DFT results

Within r2SCAN molecular dynamics, the recoil ejection of H from the surface of hydrogen-terminated silicon (100)-(2×1) with singly capped dimer atoms, modified by adding 0.8 × 10¹⁴ cm⁻² of HCl (H knocked outward at 0° to the surface normal, starting 0.49 Å below the highest atom, 1 H-Si bond to the substrate, 1.18 nm² supercell at 0 K) (remark: this method missed its lab check on differences between elements' cohesive energies) is found to have a min. recoil energy required for ejection of 3.60 eV and a threshold recoil energy divided by the unrelaxed removal energy of 1.03.